First-principles data

Task: estimate the r2SCAN result for Y₂MgBe₂Si₂O₁₀ (P2₁/c).
Answer: modulus of rigidity 99 GPa and modulus of elasticity 247 GPa

Q: What does PBEsol give for HfCuGe (I4/mmm)?
A: The modulus of rigidity is 87 GPa and the modulus of elasticity is 220 GPa.

Task: estimate the r2SCAN+rVV10 result for elpasolite Cs₂NaScF₆ (Fm-3m).
Answer: modulus of rigidity 24 GPa and modulus of elasticity 62 GPa

Task: estimate the r2SCAN+rVV10 result for AcTe (Fm-3m).
Answer: modulus of rigidity 21 GPa and modulus of elasticity 56 GPa

Q: What does r2SCAN+rVV10 give for Pt₃Se₄ (R-3m)?
A: The modulus of rigidity is 36 GPa and the modulus of elasticity is 91 GPa.

Task: estimate the r2SCAN+rVV10 result for Co₂CuSnGe (Pmma).
Answer: modulus of rigidity 80 GPa and modulus of elasticity 206 GPa

Task: estimate the r2SCAN+rVV10 result for Zr₃PbC (Cmcm).
Answer: modulus of rigidity 73 GPa and modulus of elasticity 183 GPa

Task: estimate the r2SCAN+U+rVV10 result for MgCrTi(PO₄)₃ (R3c).
Answer: modulus of rigidity 71 GPa and modulus of elasticity 183 GPa

Task: estimate the r2SCAN result for orthorhombic Sr2Si (Pnma).
Answer: modulus of rigidity 19 GPa and modulus of elasticity 47 GPa

Q: What does r2SCAN give for GaSbO₂ (P6₃/mmc)?
A: The modulus of rigidity is 50 GPa and the modulus of elasticity is 135 GPa.

Task: estimate the r2SCAN result for Ba₂FeNbO₆ (Fm-3m).
Answer: modulus of rigidity 90 GPa and modulus of elasticity 228 GPa

Task: estimate the r2SCAN result for Ba₂Sc₂O₅ (Pbam).
Answer: modulus of rigidity 54 GPa and modulus of elasticity 138 GPa